Calculated properties

| Crystal | Symmetry | System | Theory | Remark | Result |
|---|---|---|---|---|---|
| 3C-SiC | F-43m | Sr on Si's site | r²SCAN | this charge state isn't settled | distance from the Sr atom to its nearest neighbour, C (charge +2) 2.32 Å; displacement of the Sr atom from the lattice site (charge +2) 0.04 Å |
| the reaction Al(N(CH3)2)Cl* → AlCl* + N(CH3)2* on Al/Co-terminated CoAl(110) | - | - | harmonic transition-state theory on RPBE//rev-vdW-DF2 | - | log10 of the forward rate constant in s⁻¹ (200 °C) 5.0; log10 of the forward rate constant in s⁻¹ (300 °C) 6.3; log10 of the forward rate constant in s⁻¹ (400 °C) 7.2; log10 of the backward rate constant in s⁻¹ (300 °C, per site at unit coverages) 9.2 |
| MoO2Br2 on Mo(110) with 10.7 preadsorbed Si atoms per nm² | - | in-plane cell area 1.12 nm² | rev-vdW-DF2 | this method missed its lab check on clean surfaces; an adsorbed state may be short-lived | adsorption energy (negative if bound) -2.38 eV |
| SiCl4 adsorbed on Cl-terminated Si(111), with one Cl on each top Si atom | - | not dissociated, surface concentration 0.87E14 cm-2 | ωB97M-V//r2SCAN+rVV10 | not checked against measurements | adsorption energy (negative if bound) -0.35 eV |
| wurtzite Al0.75Sc0.25N with La on 16.7% of the cation sites | - | stress-free, one quasi-random Al28Sc12La8N48 cell, single domain | PBEsol | not checked against measurements | piezoelectric constant e33 2.16 C/m²; piezoelectric constant e31 -0.71 C/m²; piezoelectric constant e15 -0.57 C/m²; piezoelectric constant e31,f of a clamped film -1.97 C/m² |
| amorphous SiO2 surface bearing 4.1 OH groups per nm² | - | RuO4 adsorbed on a full inhibitor layer of 2,2,6,6-tetramethyl-3,5-heptanedione (enol) (bound by Hthd + OH* → C11H19O2* + H2O; 1.4 per nm²), less one molecule per cell,, A = 1.45 nm² per cell | transition-state theory on HSE06-D3(BJ)//r2SCAN+rVV10 | not checked against measurements; one patch of a glass that a learned potential made; the slab has a lower form; with estimated vibrations | Arrhenius activation energy of molecular desorption (250 °C) 0.48 eV; log10 of the rate constant of molecular desorption in s⁻¹ (150 °C) 9.7; log10 of the rate constant of molecular desorption in s⁻¹ (250 °C) 10.8; log10 of the rate constant of molecular desorption in s⁻¹ (350 °C) 11.5 |
| Hf-alloyed SrTiO3 perovskite with 1 Hf on the Ti sublattice per 4 formula units | - | P1 phase, (110) film, biaxial strain of +2%, a ≤ b in pseudocubic notation | LDA | the same calculation in PBEsol on the r2SCAN+rVV10 structure missed its lab check; for one orientation of the dopants | optical permittivity along a 5.62; optical permittivity along b 5.62; optical permittivity along c 5.43 |
| ZrCu5 | F-43m | r2SCAN structure | LAK + Boltzmann transport with a constant mean free path | the same calculation in r2SCAN missed its lab check; the mean Hall coefficient's sign depends on the scattering that is assumed | ordinary weak-field Hall coefficient at 295 K (negative if electron-like) 0.377 ×10⁻¹⁰ m³/C |
| amorphous Zr2Al2O7 | - | reaction Al-O + H2O → Al-OH + H-O of one molecule with one Al-O bond, at one 1.81 Å bond picked as typical, with the attacked Al bonded to 5 O, and the leaving O to 1 Al and 2 Zr at angles of 112° and 133° to the bond, at the transition state | r2SCAN+rVV10 | a learned potential made the glass; other bonds change too; the attacked bond doesn't fully break; a higher saddle may lie on the way | Bader charge of the attacked Al 2.52 e; Bader charge of the leaving O -1.42 e; Bader charge of the molecule's O -1.44 e; Bader charge of the transferred H 0.63 e |
| CH3CCH(ads) → CH3CC(ads) + H(ads) on Si-terminated Mo5Si3(110) | - | - | rev-vdW-DF2 | this method missed its lab check | activation barrier from the adsorbed reactant 1.50 eV; energy of the transition state relative to the gas-phase reactant -1.16 eV |
| the gas-phase dissociative ionization e⁻ + OiPr → Me2CO + H⁺ + 2 e⁻ | - | parent molecule: isopropoxyl radical | PBE0-D3(BJ)//ωB97X-D3(BJ) | not checked against measurements | thermochemical threshold energy at 0 K 14.17 eV |
| CoSi2 | Fm-3m | fluorite-type structure, under a constant hydrostatic pressure of 4 GPa, in tension along [100], other stresses relaxed, stress and strain counted from the hydrostatic state | PBEsol | past the first instability in r2SCAN | true tensile stress (at 45% tensile strain) 43.2 GPa; true tensile stress (at 47.5% tensile strain) 44.0 GPa; true tensile stress (at 50% tensile strain) 44.5 GPa; true tensile stress (at 52.5% tensile strain) 45.0 GPa; true tensile stress (at 55% tensile strain) 45.2 GPa; true tensile stress (at 57.5% tensile strain) 45.3 GPa |
| Ni3S2 | R32 | r2SCAN structure | r2SCAN + Boltzmann transport with a constant mean free path | not checked against measurements | transverse orbital magnetoresistance Δρ/ρ (averaged over three axes, with field times mean free path at 100 T nm) 0.34 %; transverse orbital magnetoresistance Δρ/ρ (averaged over three axes, with field times mean free path at 1000 T nm) 17 %; longitudinal orbital magnetoresistance Δρ/ρ (averaged over three axes, with field times mean free path at 100 T nm) 0.083 %; longitudinal orbital magnetoresistance Δρ/ρ (averaged over three axes, with field times mean free path at 1000 T nm) 3.7 % |
| [Co(SO4)(H2O)5]⁺(aq)/[Co(SO4)(H2O)5](aq) half-cell | - | ligand, in any protonation state: sulfate | r2SCAN-D4/SMD//B3LYP-D4 with no outer waters and a literature proton hydration energy | the same calculation in ωB97M-V/SMD missed its lab check; the method's mean absolute error on like measurements is 0.26 V | standard reduction potential vs SHE 1.41 V |
| the gas-phase dissociation SiCl3(NSi2H6) → SiCl3 + NSi2H6 | - | - | r2SCAN-D4//ωB97X-D3(BJ) | not checked against measurements | bond dissociation energy at 0 K 4.56 eV |
| gas-phase reaction MoO2Br2 + SiH(OSiH3)3 → MoO2(Si(OSiH3)3)Br + HBr | - | second reactant: a molecular model of a hydride; surface modeled: silica | ωB97M-V//ωB97X-D3(BJ) | not checked against measurements; another of the model's groups binds in the highest saddle, which may lie too low | activation enthalpy at 298 K (from separated reactants, singlet path) 155.8 kJ/mol |